Sc₆PtTe₂ (101̄0) in #189, 20.1 Å film by HSE12 => electronic density of states near the Fermi level (within about 0.2 eV) 0.657 states/eV per atom
FeNiTi₂O₆ in #146 by SevenNet-l3i5 (machine-learned potential) => average volume per atom 10.6 Å³ per atom